crystal; system; method; remark; result
β-Si3N4(0001) with 6.0 NH2 and 6.0 NH per nm²; "band of the symmetric N-H stretch of hydrogen-bonded NH2 bonded to Si (the lower in wavenumber of 2 such; 2 modes per cell) at the reacting site after the step N-MoF5* + NH3 → N-MoF4(NH2)* + HF (earlier: MoF6 binds at N-H and loses F as HF; one surface proton had also moved), 1.5 nm² cell"; rev-vdW-DF2; "not checked against measurements; the product may have lower forms"; absolute IR intensity A per cell (E-field perpendicular to the surface) 13 km/mol
bare (0001)-oriented Ru; band of the Mo-O stretch of O bonded to Mo and Ru (one mode per cell) at the reacting site after the step MoO2Cl2 → MoOCl2* + O*, 1.0 nm² cell; PBEsol; "not checked against measurements; the product may have lower forms"; absolute IR intensity A per cell (E-field perpendicular to the surface) 0.6 km/mol
bare α-quartz SiO2(0001), closed by siloxane bridges; band of the Hf-Cl stretch of Cl bonded to Hf (one mode per cell) at the reacting site after the step HfCl4 → HfCl3* + Cl*, 1.4 nm² cell; PBEsol; "not checked against measurements; the product may have lower forms"; absolute IR intensity A per cell (E-field perpendicular to the surface) 19 km/mol
Si(110) slab with a single H atom adsorbed on every top-layer atom; "band of the Mo-Cl stretch of Cl bonded to Mo (mixed with the motion of the slab's own bonds; one mode per cell) at the reacting site after the step Si-H* + MoO2Cl2 → Si-MoO2Cl* + HCl, 1.3 nm² cell"; PBEsol; "not checked against measurements; a dipole slope is far from the other methods'; the product may have lower forms; rough, from few k-points"; infrared band strength per cell, summed over the two in-plane axes 1.6 km/mol
hydroxylated monoclinic HfO2(-111) with terminal and bridging OH densities of 2.3 and 2.3 nm⁻² respectively; "band of the rock of CH3 bonded to Si (the lower in wavenumber of 2 such; one mode per cell) at the reacting site after the step O-H* + SiMe2(NMe2)2 → O-SiMe2(NMe2)* + HNMe2, 1.3 nm² cell"; r²SCAN+rVV10; "not checked against measurements; the product may have lower forms"; absolute IR intensity A per cell (E-field perpendicular to the surface) 0.0 km/mol
bare (110)-oriented Mo; "band of the in-plane vibration of H bonded to three Mo (mixed with the up-and-down vibration of H bonded to three Mo; 4 modes per cell) at the reacting site after the step H2 → H* + H* (H2 dissociates at a bond to H), 1.1 nm² cell"; rev-vdW-DF2; "not checked against measurements; the product may have lower forms"; absolute IR intensity A per cell (E-field perpendicular to the surface) 1.5 km/mol
(OH + H)/Ge(100)-(2×1) with one pair on every dimer and all pairs oriented alike along the row; "band of the Mo-Cl stretch of Cl bonded to Mo (mixed with the skeletal bend at Mo bonded to Cl and three O; one mode per cell) at the reacting site after the step O-H* + MoO2Cl2 → O-MoO2Cl* + HCl, 1.3 nm² cell"; r²SCAN+rVV10; "not checked against measurements; this method's intensities are noisy on Si and Ge, and weak ones by twofold or more; the product may have lower forms"; absolute IR intensity A per cell (E-field perpendicular to the surface) 26 km/mol
(10-10) face of AlN whose topmost Al atoms each carry one NH2 and whose topmost N atoms each carry one H; "band of the N-C stretch of CH3 bonded to N (the 3rd highest in wavenumber of 3 such; 2 modes per cell) at the reacting site after the step N-H* + Hf(NEtMe)4 → N-Hf(NEtMe)3* + HNEtMe, 0.9 nm² cell"; rev-vdW-DF2; "not checked against measurements; the product may have lower forms"; absolute IR intensity A per cell (E-field perpendicular to the surface) 5.0 km/mol
hydroxylated alpha-Al2O3 (0001) carrying 15.3 × 10¹⁴ bridging OH/cm²; band of the Hf-Cl stretch of Cl bonded to Hf (one mode per cell) at the reacting site after the step O-H* + O-HfCl3* → (O)2HfCl2* + HCl (earlier: HfCl4 binds at O-H and loses Cl as HCl), 1.4 nm² cell; PBEsol; "not checked against measurements; the product may have lower forms; less sure, as it couples to atoms that were held; rough, from few k-points"; infrared band strength per cell, summed over the two in-plane axes 21 km/mol